Q: What does r2SCAN meta-GGA give for a Zn atom (bonded to 4 O; 3.59 Å from the defect) at an O vacancy (charge +2; the missing O was bonded to 3 In; nearest metals In at 2.3 Å, In at 2.5 Å, In at 2.7 Å, In at 3.2 Å and Ga at 3.5 Å) in amorphous InGaZnO4 generated with a cooling rate of 270 K/ps (remark: not checked against measurements; a learned potential made the glass; without the cell's charged background, about 0.2 eV higher per unit of positive charge; with the core hole its sign may differ)?
A: The initial-state Zn 1s binding-energy shift (relative to its element's mean in the defect-free film) is -0.56 eV and the initial-state Zn 1s binding-energy shift (relative to the same atom without the defect) is 0.06 eV.